Simulation summary

formula	symmetry	system	functional	remark	result	experiment
CHgP$_2$	P2$_1$/c	-	r2SCAN+rVV10	-	average nearest-neighbor distance for phosphorus atoms 1.644 Å	-
Mo$_4$W$_5$	I4/mmm	pressure: 5 GPa	EAM (force field)	without LO-TO splitting	highest-frequency Γ mode without LO–TO splitting 259 cm-1	-
CrB-type NbB	Cmcm	+1.5% shear strain between [001] and [010]	DFT (r2SCAN)	without LO-TO splitting	highest-frequency Γ mode without LO–TO splitting 611 cm-1	-
AsF$_2$O$_2$P	P1	-	AFQMC	-	cohesive energy 4.147 eV per atom	-
Sr4SnTe5	I4/mmm	-	MACE-MPA-0 (machine-learned potential)	-	stiffness matrix element C44 13.55 GPa; Poisson's ratio (Hill) 0.257; aggregate compressional wave velocity V$_P$ 3.600 km/s; isotropic aggregate V$_S$ 2.058 km/s; Debye temperature Θ$_D$ from the average sound velocity 204.3 K	-
Ga$_2$HgSe$_2$Te$_2$	C2	-	DFT-LDA	-	mean atomic volume 28 Å³/atom	-
S$_3$Sc$_2$	R-3	pressure: 1 GPa	r2SCAN+D3(BJ)	-	static dielectric constant 18	-
F$_8$KP$_2$Rb	C2	-	BEEF-vdW	-	calculated band gap 4.6 eV	-
CdMg$_2$Ti	P4/mmm	-	DFT (PBEsol)	not the ground state	formation energy from the elements 0.0 eV per atom	-
B$_2$Nb$_4$SnTe	P-6m2	ε_[11-20] = -2.4%, uniaxial	MACE-MPA-0 (machine-learned potential)	-	lowest optical phonon frequency at Γ (imaginary shown as negative) 73.51 cm-1	-
Hf4PtCu	P4/mmm	-	DFT (PBEsol)	-	(ρλ)_ab 13.64 10⁻¹⁶ Ω m²; (ρλ)_c 34.31 10⁻¹⁶ Ω m²; Poisson's ratio (Hill) 0.324; aggregate compressional wave velocity V$_P$ 3.922 km/s; isotropic aggregate V$_S$ 2.002 km/s; Debye temperature Θ$_D$ from the average sound velocity 252.4 K	-
γ-CuBr	F-43m	at 1.5 GPa	DD-r2SCANH	-	calculated E$_g$^dir 1.849 eV	CuBr (cubic, F-43m) at ambient pressure: band gap = 2.94 eV (293 K)
GaInS$_2$Se	Cm	under biaxial strain of +1.5% in the (001) plane	vdW-DF-C09	-	calculated E$_g$^dir 0.494 eV	-
AlMgY$_2$	P4/mmm	-	hybrid DFT (HSE06)	-	Debye temperature Θ$_D$ from the average sound velocity 352.8 K	-
Au$_7$Cu	Fmmm	-	DFT (r2SCAN)	-	mean atomic volume 17 Å³/atom	-
Ca$_2$CsP$_2$Rb	P4mm	-	PBE0	-	mean atomic volume 34 Å³/atom	-
Ag$_2$PdTi$_3$	P4/mmm	-	PET-OMat-S (machine-learned potential)	-	mean atomic volume 17 Å³/atom	-
AgTi	Pmma	under biaxial strain of -2.4% in the (010) plane	DFT (r2SCAN)	-	maximum distance from Ag to its first-shell neighbors 2.995 Å; ε$_⊥$ (normal to the (010) plane) 3.086 %	-
Rb3PSe4	I-43m	on the lattice of Rb3SbSe4	evGW0@PBEsol	-	calculated band gap 3.7 eV	-
Bi$_2$CdN$_8$P$_2$Zn$_3$	P1	-	DFT (r2SCAN)	-	mean atomic volume 13 Å³/atom	-
Ca$_4$ClHN$_2$	R-3m	-	DFT (PBEsol)	without LO-TO splitting	highest-frequency Γ mode without LO–TO splitting 806 cm-1	-
BaRh3Ge2	P6/mmm	-	DFT-LDA	doubtful: it includes the strain energy of another functional's geometry	formation energy from the elements -0.7 eV per atom	-
Al$_4$As$_3$N	Amm2	under biaxial strain of +1.5% in the (001) plane, other dimensions fixed	DFT (PBEsol)	-	strain energy 4.686 meV/atom; mean in-plane stress σ$_∥$ (positive = tensile) 2.539 GPa	-
CSiTi$_2$	P4/mmm	-	PET-MAD-S 1.6 (machine-learned potential)	-	mean atomic volume 13 Å³/atom	-